crystal	system	functional	remark	nuclear quadrupole coupling constant C_Q of ¹⁷O [MHz]
am-InGaZnO<sub>4</sub>	O atom (bonded to 2 In and 1 Ga at 1.86 to 2.11 Å), no defects, quench #6	LAK on r2SCAN geometries	such values missed their lab check; a learned potential made the glass	5.46